Simulation summary

According to r2SCAN, GdAuOSe [#129] has an effective mass of electrons of 0.19 mₑ.